Simulation summary

r²SCAN+rVV10 on rescaled r²SCAN geometries gives the bound B–vacancy pair, with the vacancy on the Al site, in tetragonal Al3Ti (No. 139) (the lowest of the inequivalent Al sites) (remark: not checked against measurements) a log10 of the vacancies per host atom needed to trap half of the B (100 °C) of -26.4, a log10 of the vacancies per host atom needed to trap half of the B (400 °C) of -15.2 and a log10 of the vacancies per host atom needed to trap half of the B (800 °C) of -10.0. RPBE on rescaled r²SCAN geometries predicts that the bound B–vacancy pair, with the vacancy on the Ti site, in hexagonal AlTi2C (No. 194) (remark: not checked against measurements; the lone vacancy reconstructs, with one Al atom moved from its own site to a site of Ti) has a log10 of the vacancies per host atom needed to trap half of the B (100 °C) of -10.7, a log10 of the vacancies per host atom needed to trap half of the B (400 °C) of -5.7 and a log10 of the vacancies per host atom needed to trap half of the B (800 °C) of -3.3. r²SCAN+rVV10 on rescaled r²SCAN geometries gives the bound B–vacancy pair, with the vacancy on the W site, in tetragonal WSi2 (No. 139) (remark: not checked against measurements) a log10 of the vacancies per host atom needed to trap half of the B (100 °C) of -11.9, a log10 of the vacancies per host atom needed to trap half of the B (400 °C) of -7.1 and a log10 of the vacancies per host atom needed to trap half of the B (800 °C) of -4.8. RPBE on rescaled r²SCAN geometries predicts that one boron atom captured by a single vacancy in cubic W (No. 229) (remark: not checked against measurements) has a log10 of the vacancies per host atom needed to trap half of the B (100 °C) of -36.9, a log10 of the vacancies per host atom needed to trap half of the B (400 °C) of -20.9 and a log10 of the vacancies per host atom needed to trap half of the B (800 °C) of -13.6. r²SCAN+rVV10 on rescaled r²SCAN geometries gives B trapped at a vacancy in Ir (Fm-3m) (remark: not checked against measurements) a log10 of the vacancies per host atom needed to trap half of the B (100 °C) of -17.4, a log10 of the vacancies per host atom needed to trap half of the B (400 °C) of -10.2 and a log10 of the vacancies per host atom needed to trap half of the B (800 °C) of -6.8. PBEsol on rescaled r²SCAN geometries gives one boron atom captured by a single vacancy in hexagonal Ti (No. 194) (remark: not checked against measurements) a log10 of the vacancies per host atom needed to trap half of the B (100 °C) of -19.6, a log10 of the vacancies per host atom needed to trap half of the B (400 °C) of -11.4 and a log10 of the vacancies per host atom needed to trap half of the B (800 °C) of -7.6. DFT-r2SCAN predicts that the bound B–vacancy pair, with the vacancy on the N site, in hexagonal TaN (No. 187) (remark: not checked against measurements) has a log10 of the vacancies per host atom needed to trap half of the B (100 °C) of -103.2, a log10 of the vacancies per host atom needed to trap half of the B (400 °C) of -56.9 and a log10 of the vacancies per host atom needed to trap half of the B (800 °C) of -35.5. RPBE on rescaled r²SCAN geometries predicts that the bound B–vacancy pair, with the vacancy on the Al site, in cubic AlNi3 (No. 221) (remark: not checked against measurements; run without spin, though r2SCAN would give the crystal moments) has a log10 of the vacancies per host atom needed to trap half of the B (100 °C) of -6.2, a log10 of the vacancies per host atom needed to trap half of the B (400 °C) of -4.5 and a log10 of the vacancies per host atom needed to trap half of the B (800 °C) of -3.8. r²SCAN+rVV10 on rescaled r²SCAN geometries predicts that the bound B–vacancy pair, with the vacancy on the Ru site, in cubic AlRu (No. 221) (remark: not checked against measurements) has a log10 of the vacancies per host atom needed to trap half of the B (100 °C) of -15.4, a log10 of the vacancies per host atom needed to trap half of the B (400 °C) of -9.4 and a log10 of the vacancies per host atom needed to trap half of the B (800 °C) of -6.6. PBEsol on rescaled r²SCAN geometries gives B trapped at a vacancy of Al in CoAl (Pm-3m) (remark: not checked against measurements; run without spin, though r2SCAN would give the crystal moments) a log10 of the vacancies per host atom needed to trap half of the B (100 °C) of -62.6, a log10 of the vacancies per host atom needed to trap half of the B (400 °C) of -35.3 and a log10 of the vacancies per host atom needed to trap half of the B (800 °C) of -22.7. DFT-r2SCAN predicts that B trapped at a vacancy of Ti in TiAl (P4/mmm) (remark: not checked against measurements; run without spin, though r2SCAN would give the crystal moments; it has a very soft mode at the vacancy, so its vibrations are rough) has a log10 of the vacancies per host atom needed to trap half of the B (100 °C) of -5.4, a log10 of the vacancies per host atom needed to trap half of the B (400 °C) of -3.8 and a log10 of the vacancies per host atom needed to trap half of the B (800 °C) of -3.1.